Computed values

When an In vacancy near the interface of Al2O3 on cation-terminated In0.5Ga0.5As(001) (6.4 Å into the In0.5Ga0.5As from interface 2, the lower cation-terminated (001) face of In0.5Ga0.5As against Al2O3, at a site bonded to 4 As) is calculated with HSE06 (remark: one site in one model), the total spin magnetisation in charge state -1 is 0.00 μ_B and the shortest distance between As atoms on opposite sides of the vacancy, charge state -1 is 2.73 Å.